First-principles data

Q: What does r2SCAN+D4 give for Tm3N2 (space group P-3m1)?
A: The modulus of rigidity (G) is 66 GPa and the Young's modulus is 167 GPa.

Q: What does r2SCAN give for potassium hexaboride (KB6) (space group Pm-3m)?
A: The ΔH_f is -0.08 eV per atom.

Q: What does r2SCAN give for Ru16AgSi15 (space group Fm-3m)?
A: The density ρ is 8.89 g/cm^3, the energy relative to the most stable decomposition products is 46 meV atom⁻¹, the E_coh per atom is 6.00 eV per atom and the D(E_F) is 0.19 per eV per atom.

Task: estimate the r2SCAN result for the (100) surface of rock-salt ZrC (space group Fm-3m) (remark: on (100), with the saddle 0.38 eV below the gas).
Answer: dissociative adsorption barrier of gas-phase H2O (r2SCAN) 0.00 eV

Q: What does r2SCAN give for NaNi3H6 (space group C2/m)?
A: The bulk modulus B_0 is 57 GPa.

Task: estimate the r2SCAN+D4 result for Sb3Se2 (space group C2/m).
Answer: average volume per atom 29.0 Å³/atom

Task: estimate the r2SCAN result for the (112) facet of La2Pt4ZnSi3 (space group P-4m2).
Answer: adsorption energy of the undissociated H2S molecule with the r²SCAN meta-GGA -0.67 eV

Q: What does r2SCAN give for Ti5In2 (space group C2/m)?
A: The ΔH_f is -0.20 eV per atom.

Q: What does the study of a defect (r2SCAN, against HSE06's band edges) give for an interstitial hydrogen atom (H_i) in ordered Hg0.75Cd0.25Se (space group Pmn21)?
A: The defect formation enthalpy at mid-gap E_F under the growth conditions most favourable to the defect is 0.67 eV.

Task: estimate the the study of a defect in HSE06 (with r2SCAN's lattice and size correction) result for tin on the bismuth site (Sn_Bi) in bismuth sesquioxide (Bi2O3) (space group P-421c).
Answer: E_C − E_D (HSE06) 0.54 eV, HSE06 acceptor ionisation energy of the defect, measured from the top of the valence band 2.21 eV and deepest defect energy level above the VBM or below the CBM, whichever is closer (DFT-HSE06) 0.54 eV

Q: What does r2SCAN give for Sc2GeO5 (space group C2/c)?
A: The ΔE for the lowest-energy site swap of two unlike atoms is 1.75 eV.

Task: estimate the r2SCAN result for Dy5Ge3C (space group P63/mcm) (remark: 4f levels left out).
Answer: calculated E_gap 0.00 eV

Task: estimate the r2SCAN result for the (332) facet of Ta4NiAl (space group P4/mcc) (without spin polarization).
Answer: γ_surf 2.75 J/m2

Task: estimate the r2SCAN result for VCu63 (space group Fm-3m).
Answer: bulk modulus B_0 162 GPa

Task: estimate the G₀W₀@r2SCAN result for Bi3AlO6 (space group Cmc21).
Answer: calculated E_g (G0W0) 3.79 eV

Task: estimate the r2SCAN result for PtBe7Sn8As16 (space group I-4).
Answer: net magnetization 0.00 Bohr magnetons per atom

Task: estimate the r2SCAN+rVV10 result for Tl2BeCl4 (space group P21/m).
Answer: average volume per atom 25.9 Å³/atom

Q: What does r2SCAN+rVV10 give for the (111) facet of L12 Pt3Ag?
A: The vacuum work function is 5.41 eV.

Task: estimate the r2SCAN result for AgGaGe2Se6 (space group Cc).
Answer: density ρ 4.85 g/cm^3, energy relative to the most stable decomposition products 10 meV atom⁻¹ and E_coh per atom 3.26 eV per atom
In experiments on AgGaGe2Se6 (orthorhombic γ-phase, Fdd2), the density is 4.9592 g/cm³ (calculated from X-ray cell).

Q: What does r2SCAN give for the (001) facet of ZrTaOs (space group Imma)?
A: The γ_surf is 2.92 J/m2.

Q: What does r2SCAN+rVV10 give for Pt2Cu3 (space group R-3m)?
A: The density ρ is 14.71 g/cm^3, the energy relative to the most stable decomposition products is 35 meV atom⁻¹, the E_coh per atom is 5.03 eV per atom and the D(E_F) is 0.36 per eV per atom.

Task: estimate the r2SCAN+rVV10 result for yttrium hexaboride (YB6) (space group Pm-3m).
Answer: surface energy of the most stable facet and termination 1.63 J/m2 and work function Φ for the most stable facet and termination 4.24 eV

Q: What does r2SCAN+rVV10 give for ordered Cd0.5Zn0.5Te (space group P-4m2)?
A: The bulk modulus B_0 is 47 GPa.

Task: estimate the HSE06 result for NaHoHf2O6 (space group Imm2) (remark: 4f levels left out).
Answer: calculated E_gap 6.01 eV